Calculated properties

Pt(111) (clean surface), ordered monolayer of the phosphonic acid C10H6F17O3P (R-PO(OH)2 → RPO3H* + ½ H2, R = 1H,1H,2H,2H-perfluorodecyl)
functional: BEEF-vdW on rev-vdW-DF2 geometries
remark: this kind of calculation missed its lab check
packing density with the lowest energy per molecule among 2.5, 3 and 3.75: 3.00 molecules/nm²

AlCl/Ni$_{2}$Al$_{3}$(10$\bar{1}$1) (Al-terminated)
functional: optB88-vdW//rev-vdW-DF2
remark: the same calculation in rev-vdW-DF2 missed its lab check
E$_{ads}$ (negative if bound): -2.19 eV
E$_{form}$ (ref. Al(s), HCl(g), H$_{2}$(g)): -1.99 eV

zero-bias junction of FE Hf$_{0.5}$Zr$_{0.5}$O$_{2}$(001) (Pca2_1) with Ta-terminated TaN(111) on both sides, 8-cation-plane film, ordered alloy, TaN (rock salt) strained in-plane to the film, abrupt interfaces, single domain, P referenced to cubic fluorite, top interface short of 1/2 O per outermost cation, P pointing toward the top interface
functional: PBEsol with a finer k-mesh on r2SCAN+rVV10 geometries
remark: not checked against measurements; an electrode reconstructed; an electrode reconstructed in the reference capacitor; includes any change in the interface's reconstruction
formation energy of the O-deficient interface from the stoichiometric one, referenced to O$_{2}$ at 0 K without correction: 5.08 eV per O removed

process Mo(NH)I(a) → Mo(HI)N(a) on a β-Mo$_{2}$N(001) slab terminated by Mo/N
functional: rev-vdW-DF2
remark: this method missed its lab check; the program warned about an electronic state; a lower path, on which other bonds change too, may exist
activation energy (E$_{a}$) relative to the adsorbed reactant state: 3.01 eV